Calculated properties

crystal  case  method  remark  result
elementary step RuH2(PF3)* → RuH2* + PF3* on the Ru/Si-terminated (110) surface of RuSi in the CsCl structure type  -  harmonic transition-state theory on RPBE//rev-vdW-DF2  no saddle was found on the path  log₁₀ of the forward rate constant k_f (s⁻¹) at 200 °C 4.9; log₁₀ of the forward rate constant k_f (s⁻¹) at 300 °C 6.5; log₁₀ of the forward rate constant k_f (s⁻¹) at 400 °C 7.6; log10(k_rev/s⁻¹) at 300 °C, per site at unit coverages 8.7
alpha-Al2O3  Cl atom occupying an O lattice site next to a C atom occupying an O lattice site (Cl_O–C_O), charge +1, atom: C with 4 Al at 1.97 to 2.08 Å and 1 Cl at 1.99 Å, part of the defect  DFT-r2SCAN  -  ground-state Bader charge of C -1.71 e